A Zn atom (bonded to 4 O; 2.57 Å from the defect) at interstitial H (charge +1; as a hydroxyl; nearest metals Ga at 2.4 Å, Zn at 2.6 Å, Ga at 2.7 Å, Zn at 2.9 Å and Ga at 3.1 Å) in amorphous Ga-Zn oxide (Ga:Zn = 1:1) was studied in HSE06 on r2SCAN geometries (remark: such values missed their lab check; a learned potential made the glass), where its C_Q (e²qQ/h) of ⁶⁷Zn equals 7.2 MHz. Within DFT-r2SCAN, a Zn atom (bonded to 4 O; 3.78 Å from the defect) at an O vacancy (charge +2; the missing O was bonded to 1 Ga and 3 Zn; nearest metals Zn at 1.8 Å, Zn at 2.1 Å, Zn at 2.3 Å, Ga at 2.5 Å and Zn at 3.2 Å) in amorphous GaZnO_x (Ga/Zn = 1/5) (remark: such values missed their lab check; a learned potential made the glass) is found to have a C_Q (e²qQ/h) of ⁶⁷Zn of 10.2 MHz and a η (EFG) of 0.50. Within HSE06 on r2SCAN geometries, a Zn atom (neighbours O at 1.90, 1.92, 1.95 and 2.33 Å; nearest metal Zn at 2.81 Å; 2.64 Å from the defect) at an O vacancy (charge +2; the missing O was bonded to 2 In and 2 Zn; nearest metals In at 2.4 Å, In at 2.5 Å, Zn at 2.6 Å, Zn at 2.6 Å and Zn at 3.4 Å) in amorphous In-Zn oxide (In:Zn = 1:5) (remark: such values missed their lab check; a learned potential made the glass) is found to have a C_Q (e²qQ/h) of ⁶⁷Zn of 38.9 MHz and a η (EFG) of 0.57. Within HSE06 on r2SCAN geometries, a Zn atom (bonded to 4 O; 3.76 Å from the defect) at an O vacancy (charge 0; the missing O was bonded to 1 Ga and 3 Zn; nearest metals Zn at 1.5 Å, Ga at 2.2 Å, Zn at 2.4 Å, Zn at 2.6 Å and Ga at 3.1 Å) in amorphous In-Ga-Zn oxide (In:Ga:Zn = 1:3:6) (remark: such values missed their lab check; a learned potential made the glass; it may ionize in a larger cell) is found to have a C_Q (e²qQ/h) of ⁶⁷Zn of 22.0 MHz.